Q: What does DFT-r2SCAN give for one impact of a neutral 15 eV Ar atom on chlorinated monoclinic HfO2(-111) with 2.3 terminal and 6.9 bridging Cl per nm² (normally incident, offset 0.1 Å from the centre of the widest interatomic gap at the top, straight-line path 0.14 Å from the O 0.6 Å below the top and 1.89 Å from the Hf 0.1 Å below the top, Ts = 0 K, at maximum projectile force) (remark: not checked against measurements; one trajectory, not a mean)?
A: The PE vs. resting slab + distant projectile is 8.71 eV.

Task: estimate the CCSD(T)//ωB97X-D3(BJ) result for the gas-phase dissociative electron attachment e⁻ + SnMe3(O2CH) → SnMe2(O2CH)⁻ + CH3 (remark: not checked against measurements).
Answer: 0 K thermochemical threshold energy 0.66 eV

Q: What does r2SCAN on r2SCAN+rVV10 geometries give for a Zr atom (bonded to 4 N, and to 2 Si of the surface) of intact adsorbed Zr(NEtMe)4 on clean Si(100)-p(2×2) with buckled dimers (adsorbate coverage of 0.42 per nm²) (remark: partly dissociated, with a bond stretched by over 18%)?
A: The Bader charge on Zr in the ground state is 2.25 e.

Task: estimate the DFT-r2SCAN result for Sc on Si's site next to a vacancy of Si in 4H-SiC (P63mc) (on the quasi-cubic site of Si and the quasi-cubic site of Si, net spin 1 μB at charge 0 and 2 μB at charge -1) (remark: the same atoms are lower as another defect; the spin is unsure; may be a broken-symmetry spin state; from an extrapolated curve; such barriers missed their lab check, and real ones can be far lower).
Answer: classical h⁺ capture barrier (CCD curve crossing, q_initial = -1) 0.10 eV

Q: What does HSE06 on r2SCAN geometries give for an O atom (bonded to 3 Ga at 1.81 to 2.13 Å) in amorphous In-Ga oxide (In:Ga = 1:5) (defect-free, quenched sample 5) (remark: such values missed their lab check; a learned potential made the glass)?
A: The oxygen-17 quadrupolar coupling C_Q is 2.69 MHz.

Task: estimate the r2SCAN+rVV10 result for a C atom (in a molecule with no bond to the surface; bonded to 3 H and C; one of 8 alike) of intact adsorbed Hf(NEt2)4 on silylated SiO2 (α-cristobalite, (101) face) with 2.4 –OSi(CH₃)₃ and 2.4 residual OH per nm² (adsorbate coverage of 0.61 per nm²) (remark: one of several forms of this termination).
Answer: internuclear distance of the carbon-hydrogen bond 1.09 Å, C-C bond distance 1.52 Å and height above the topmost non-hydrogen atom of the adsorbate-free surface 3.1 Å

Task: estimate the optB88-vdW//rev-vdW-DF2 result for the reaction Rh(acac)(cod)* → Rh(cyclo[CH2CH2CHCHCH2CHCHCH])(acac)* + H* on Rh(211) precovered with 7.9 NH per nm² (1.78 nm² cell, acac: acetylacetonate, cod: 1,5-cyclooctadiene) (remark: the same calculation in rev-vdW-DF2 missed its lab check on clean surfaces' barriers; the surface itself rearranges; any barrier to entering the layer is left out).
Answer: apparent activation energy relative to the gas-phase reactant -0.23 eV

Q: What does DFT-r2SCAN give for an In atom (bonded to 6 O at 2.08 to 2.44 Å) in amorphous oxide of In and Ga in the atomic ratio 3:1 (defect-free quenched configuration #8) (remark: such values missed their lab check, which had only other elements; a learned potential made the glass)?
A: The ¹¹⁵In NQCC (C_Q) is 174 MHz and the EFG asymmetry parameter η is 0.72.

Q: What does LAK on r2SCAN geometries give for a Ga atom (bonded to 5 O; 3.79 Å from the defect) at interstitial H (charge -1; as H on metal; nearest metals Zn at 1.7 Å, Ga at 1.8 Å, In at 2.6 Å, Ga at 3.0 Å and Zn at 3.0 Å) in In-Ga-Zn oxide (amorphous, 2:1:3 metal atomic ratio) (remark: such values missed their lab check; a learned potential made the glass; usually not the lowest form at this charge)?
A: The ⁷¹Ga quadrupolar coupling constant C_Q is 11.4 MHz.

Q: What does rev-vdW-DF2 give for an ordered monolayer of the thiol C6H5F9S (R-SH → RS* + H*, R = 1H,1H,2H,2H-perfluorohexyl, H* on a surface anion) on bare GaN(10-10) (2.43 molecules per nm², 2 per cell) (remark: this kind of calculation missed its lab check; such tilts were far too large)?
A: The average angle between the molecular tails and the surface normal is 58 degrees.

Q: What does DD-RSH-CAM give for Bi on Al's site in GaAl3P4 (P-43m) (an ordered alloy)?
A: The emission FWHM at 300 K for hole capture in charge state 0 is 0.24 eV.

Q: What does r2SCAN+rVV10 give for the band of the scissor of SiH2 bonded to two O (one mode per cell) at the reacting site after the step O-H* + O-SiH2(NEt2)* → (O)2SiH2* + HNEt2 (earlier: SiH2(NEt2)2 binds at O-H and loses NEt2 as HNEt2) on amorphous InGaZnO4 with 6.9 OH per nm² (1.2 nm² cell) (remark: not checked against measurements; one small patch, and a learned potential made the glass; the product may have lower forms)?
A: The surface-normal component of the infrared intensity per cell is 50 km/mol.